Calculated properties

- BeGeN₂ in Pna2₁, (100) surface, t_film = 12.9 Å: optB86b-vdW ionization potential 5.67 eV
- Pd4Co3NiGe4 in I-42m: r²SCAN mean atomic volume 13.5 Å^3/atom
- Mg₁₁YCu in C2/m: SevenNet-0 (machine-learned potential) Voigt–Reuss–Hill shear modulus 13.73 GPa, polycrystalline Young's modulus (Hill) 36.97 GPa, Poisson's ratio (Hill) 0.346
- In4SbTe3 in I4/mmm: HSE electronic density of states near the Fermi level (within about 0.2 eV) 0.314 states/eV per atom